Task: estimate the r2SCAN+rVV10 result for a two-dimensional (2D) nanosheet of BiSbSeTe2 (parallel bilayer, Te-on-Te stacking) (remark: doubtful).
Answer: electron affinity 4.38 eV

Task: estimate the HSE06@PBE result for a two-dimensional (2D) nanosheet of MoSeTe (remark: doubtful).
Answer: electron affinity 3.78 eV

Q: What does r²SCAN give for a sheet of PtO2 (two layers, turned 180°, O over a deeper O)?
A: The electron affinity is 5.55 eV.

Task: estimate the PBE result for a two-dimensional (2D) nanosheet of tungsten(IV) sulfide (parallel bilayer, S-on-S stacking).
Answer: electron affinity 3.83 eV

Task: estimate the LDA result for a sheet of WSSe (two layers, turned 180°, S over Se) (remark: doubtful).
Answer: electron affinity 3.59 eV

Task: estimate the LDA result for a sheet of Bi2Se2Te (two layers, turned 180°, Se over Te).
Answer: electron affinity 5.11 eV

Q: What does PBE+D3(BJ) give for a sheet of InGaSSe (two layers, turned 180°, Se over In) (remark: doubtful)?
A: The electron affinity is 4.93 eV.

Q: What does vdW-DF-cx give for a two-dimensional (2D) nanosheet of gallium monoselenide (bilayer, one layer rotated by 180°, Se at the hollow site)?
A: The electron affinity is 3.94 eV.

Q: What does rev-vdW-DF2 give for a two-dimensional (2D) nanosheet of SSeSn (remark: doubtful)?
A: The electron affinity is 5.63 eV.

Q: What does vdW-DF2 give for a sheet of HfSeTe (two layers, turned 180°, Te over Te) (remark: doubtful)?
A: The electron affinity is 5.01 eV.

Task: estimate the rev-vdW-DF2 result for a two-dimensional (2D) nanosheet of GaInSeTe (two monolayers in the same orientation, selenium above tellurium) (remark: doubtful: the differences between the cells may be largely numerical noise or rounding).
Answer: electron affinity 4.69 eV

Task: estimate the LDA result for a sheet of Si3H (two layers, turned 180°, H over H).
Answer: electron affinity 3.94 eV

Task: estimate the HSEsol result for a two-dimensional (2D) nanosheet of cadmium difluoride (two monolayers in the same orientation, fluorine above cadmium).
Answer: electron affinity 4.86 eV

Q: What does PBE give for a two-dimensional (2D) nanosheet of BrGeI (2L, θ = 180°, I atop Br) (remark: doubtful)?
A: The electron affinity is 4.50 eV.

Task: estimate the HSEsol result for a two-dimensional (2D) nanosheet of BiSbSe2Te (2L, θ = 180°, Se atop Sb) (remark: doubtful).
Answer: electron affinity 4.71 eV

Task: estimate the PBE+D3(BJ) result for a two-dimensional (2D) nanosheet of IPZn2 (bilayer, 180° twist, I on top of I) (remark: doubtful).
Answer: electron affinity 3.74 eV

Q: What does r2SCAN+D3(BJ) give for a two-dimensional (2D) nanosheet of indium(II) sulfide (bilayer, one layer rotated by 180°, S at the hollow site)?
A: The electron affinity is 4.61 eV.

Task: estimate the rev-vdW-DF2 result for a sheet of GeBi2Te4 (two layers, parallel, Te over a deeper Te).
Answer: electron affinity 4.40 eV

Task: estimate the PBE+D3(BJ) result for a sheet of Sc2SeTe2 (two layers, turned 180°, Te over Se) (remark: doubtful).
Answer: electron affinity 4.90 eV

Task: estimate the PBE+D3(BJ) result for a sheet of WSTe (two layers, turned 180°, S over W) (remark: doubtful).
Answer: electron affinity 3.01 eV

Q: What does HSE06 give for a two-dimensional (2D) nanosheet of HgPbTe2 (parallel bilayer, Te-on-Te stacking) (remark: doubtful)?
A: The electron affinity is 4.45 eV.

Q: What does HSE06@PBE give for a two-dimensional (2D) nanosheet of AsSbSe2Te (2L, θ = 180°, Se atop As) (remark: doubtful)?
A: The electron affinity is 4.55 eV.

Task: estimate the LDA result for a two-dimensional (2D) nanosheet of lead monoselenide (bilayer, one layer rotated by 180°, Pb at the hollow site) (remark: doubtful).
Answer: electron affinity 5.67 eV

Q: What does HSEsol give for a sheet of Al2SeS?
A: The electron affinity is 3.88 eV.